| Crystal | Symmetry | Case | Functional | Remark | Defect formation energy [eV] | experiment |
|---|---|---|---|---|---|---|
| CaCu5-type YCu5 | P6/mmm | neutral Cu vacancy (8-fold site), 36-atom cell, Cu-rich | PET-MAD-S 1.6 (machine-learned potential) | - | 1.31 | - |
| ordered Hf$_{0.75}$Ti$_{0.25}$O$_2$ | I$\bar{4}$2m | neutral hydrogen interstitial defect, 24-atom cell, from the pure elements | GGA-PBE | doubtful: it includes the strain energy of another functional's geometry | 2.30 | - |
| Zr3Si3N8 | R3 | neutral N vacancy (next to 1 Si), 28-atom cell, from the pure elements | GGA-PBE | doubtful: it includes the strain energy of another functional's geometry | 3.11 | - |
| WS2 | - | neutral S vacancy in a sheet, 36-atom cell, W-rich | GGA-PBE | - | 1.58 | - |
| Be$_4$CuCd | F$\bar{4}$3m | neutral vacant beryllium site, 24-atom cell, from the pure elements | GGA-PBE | - | 0.49 | - |
| MgSnN2 | R3m | neutral N vacancy (next to 3 Mg and 1 Sn), 28-atom cell, from the pure elements | RPBE | doubtful: it includes the strain energy of another functional's geometry | 0.42 | - |
| InGaAl4N6 | Cm | neutral Cu interstitial, 36-atom cell, from the pure elements | MACE-MPA-0 (machine-learned potential) | - | 4.06 | - |
| Ti | Fm$\bar{3}$m | neutral lattice vacancy, 27-atom cell, from the pure elements | PET-OMAD-S (machine-learned potential) | - | 1.62 | Ti (P63/mmc): vacancy formation energy = 1.27 eV |
| Al4TeSeS2 | P3m1 | neutral S vacancy (site 2 of 2), 72-atom cell, from the pure elements | rVV10 | - | 4.06 | - |
| MgGeN$_2$ | R$\bar{3}$m | neutral hydrogen interstitial defect, 28-atom cell, from the pure elements | PET-MAD-S 1.6 (machine-learned potential) | - | 1.72 | - |
| NbSi2C3 | P3m1 | neutral Si vacancy (site 2 of 2), 24-atom cell, from the pure elements | MACE-MPA-0 (machine-learned potential) | - | 5.61 | - |
| MoAl5 | P6322 | neutral Mo vacancy, 48-atom cell, Al-rich | PET-OMat-S (machine-learned potential) | - | 1.68 | - |